Calculated properties

Task: estimate the rev-vdW-DF2 result for the surface reaction Ir(hfac)(CO)₂* -> Ir(CF₃C(O)CC(CF₃)O)(CO)₂* + H* over the (111) facet of Ir precovered with 5.6 CO per nm² (1.61 nm² cell, hfac: hexafluoroacetylacetonate).
Answer: C–H distance in the transition state, breaking bond 1.45 Å, rigid-slab imaginary frequency at the first-order saddle point, given as a positive number 666 cm⁻¹, Bader charge on the adsorbate in the transition state (net) -0.46 e and ZPE(TS) − ZPE(reactant state) -0.17 eV

Task: estimate the DFT (r2SCAN) result for interstitial oxygen near the interface between amorphous HfO₂ and the underlying amorphous In₃GaZn₂O₈ (0.3 Å into the amorphous In3GaZn2O8 from interface 2, bonded to 1 Hf + 1 In + 1 O at charge 0, bonded to 2 Hf + 1 In at charge -2, Fermi level at the VBM of amorphous In3GaZn2O8, against O2 molecules) (remark: one site in one model; its depth differs with its charge; not checked against measurements).
Answer: formation energy (q = -2) 3.09 eV

Task: estimate the vdW-DF2 result for dicobalt hexacarbonyl tert-butylacetylene adsorbed on clean Ta(110) (coverage 0.81 per nm², intact) (remark: partly dissociated, with a bond stretched by over 18%; at best metastable, as a reacted form is lower in r2SCAN+rVV10).
Answer: closest bonding distance of adsorbate C to surface Ta 2.13 Å

Task: estimate the r²SCAN with HSE06 band edges result for substitutional magnesium on the silicon site in zircon-type ZrSiO₄ (with the pure elements as reservoirs) (remark: not converged with the cell's size; not checked against measurements).
Answer: midgap formation energy 3.76 eV and equilibrium charge state for a mid-gap Fermi level -2 e

Q: What does rev-vdW-DF2 give for the elementary step WO₂Cl₂* → WO₂Cl* + Cl* on tetragonal WSi₂(112) (Si termination) with N(CH₃)₂ pre-adsorbed at 4.0 per nm² (1.24 nm² cell) (remark: this method missed its lab check on clean surfaces' barriers; the saddle has no imaginary mode on a rigid slab; the surface itself rearranges; the layer rearranges into a higher form than its reference, and a lower one may exist; any barrier to entering the layer is left out)?
A: The ETS − E(gas-phase reactant) is -0.69 eV.

Q: What does r²SCAN-D4/SMD//B3LYP-D4 with no outer waters give for the aqueous equilibrium [Rh(H2O)6]³⁺ + C6H5N3 ⇌ [Rh(C6H5N3)(H2O)5]³⁺ + H2O (ligand, in any protonation state: benzotriazole) (remark: the same calculation in ωB97M-V/SMD missed its lab check; the method's mean absolute error on like measurements is 10.1 log units)?
A: The lg K for complex formation at 25 °C is 8.4.

Task: estimate the RPBE//rev-vdW-DF2 result for CHOH(ad) on a Rh(111) slab preloaded with 1.9 C5H4Et groups per nm² (1.57 nm² cell) (remark: the same calculation in rev-vdW-DF2 missed its lab check on clean surfaces).
Answer: reaction energy to form it from the gases CH₄, H₂O and H₂ 1.80 eV

Task: estimate the DFT (r2SCAN) result for O vacancy in the vicinity of the a-SiO₂/a-La₂O₃ interface (6.1 Å into the amorphous La2O3 from interface 1) (remark: one site in one model; the glass itself may hold the carrier; a lower electronic state wasn't relaxed; includes a wider rearrangement of the stack; the same calculation in HSE06 missed its lab check).
Answer: Et − Ev (+1/0), a-La₂O₃ 3.21 eV and Et − Ev (0/-1), a-La₂O₃ 3.20 eV